Calculated properties

HNEtMe adsorbed on bare NiSi(010), in the setting Pnma, whose b is the shortest axis, associative (non-dissociative) adsorption at 0.89 nm⁻² / r2SCAN+rVV10 (remark: the thin slab distorts; the surface is metastable, as it has a lower form) / surface distortion energy 0.04 eV / adsorbate strain energy (distortion/interaction analysis) 0.13 eV / E_int between the deformed adsorbate and surface -1.97 eV / E_ads,nl (nonlocal dispersion part of the adsorption energy) -0.39 eV
bare W(110), reaction Hf(NMe2)4 → Hf(NMe2)3* + NMe2* (Hf(NMe2)4 = tetrakis(dimethylamido)hafnium) at a full inhibitor layer of 3-hexyne (bound by hexyne → C6H9* + ½ H2; 3.4 per nm²), 1.48 nm² cell, gas at 10 Pa / transition-state theory on optB88-vdW//r2SCAN+rVV10 (remark: not checked against measurements; from a constrained structure, not a true saddle; with estimated vibrations) / base-10 logarithm of the unimolecular rate constant from the adsorbed state in s⁻¹ at 250 °C -27.7
β-Si3N4(0001) with 6.0 F and 6.0 NH per nm², C atom (in C2H6Al; bonded to 3 H and Al; one of 2 alike) of reacted AlMe3 (split into C2H6AlF (with F from the slab, with no bond to the surface) and CH3 (on Si)), coverage 0.67 per nm² / r2SCAN on r2SCAN+rVV10 geometries (remark: other products may be lower) / initial-state Bader charge of C (no core hole) -0.71 e / QTAIM charge of C in the presence of the core hole, including the hole's charge -1.37 e / adsorbate Bader electron gain in the core-hole state (overstates charge transfer) 0.10
reaction InHI₂(g) → InHI(g) + I(g) / CCSD(T)//ωB97X-D3(BJ) (remark: not checked against measurements) / D_0 2.77 eV
monoclinic HfO₂(010) film with W(110) top and bottom electrodes and 5.6 × 10¹⁴ cm⁻² of extra oxygen, O atom (bonded to 1 Hf at 2.01 Å and 2 W at 2.02 to 2.09 Å; 2.6 Å from the defect's centre; 1.6 Å into the monoclinic HfO2(010) from the electrode's outer plane) at interstitial N (1.7 Å into the monoclinic HfO2(010) from the electrode's outer plane) in a stack / PBEsol ΔSCF on r2SCAN geometries (remark: atoms' shifts narrowly missed their lab check; one small model of the interface; atoms move off their sites; the oxide's binding energies are probably too high) / O 1s core-level binding energy referenced to EF and calibrated against one experimental peak 530.48 eV
La-Pd-Hg compound LaPdHg (space group P6̄2m), structure optimized with r2SCAN / LAK + Boltzmann transport with a constant mean free path (remark: the same calculation in r2SCAN missed its lab check) / Hall carrier concentration nH at 295 K (from the magnitude of the mean RH) 14.7 ×10²² cm⁻³ / μH/λ at 295 K (mean free path λ in nm) 0.239 cm²/(V s)
first intermediate formed when water, aided by H₂SO₄, cleaves the Si-N bond of the silicon nitride model cluster Si(NH₂)₃-NH₂ in aqueous solution, 3 further explicit waters, etchant at 1 mol/L, its parts already together, associative path; at this point: adduct / ωB97M-V/SMD//B3LYP-D4 / Si-N Wiberg bond order (bond to the leaving group) 0.45 / IAO partial charge of the central Si 1.74 e / leaving-nitrogen IAO charge -0.77 e / Wiberg index of the Si–O bond just formed 0.47
monoclinic HfO₂ (space group P2₁/c), interstitial H atom complexed with Al at the Hf position, spin-polarized, total moment 1 μB at charge state -1 and 0 μB at charge state -2, not the lowest-energy structure but a metastable one at charge state -1 / HISS (remark: one charge is never the lowest (negative U); it has rearranged away from the named sites; one vibration describes it poorly; the host also self-traps holes; such barriers missed their lab check, and real ones can be far lower) / height of the crossing point above the initial-state minimum in the configuration coordinate diagram, hole capture at q = -2 0.65 eV / hole capture barrier from Marcus theory (initial charge state -2) 0.24 eV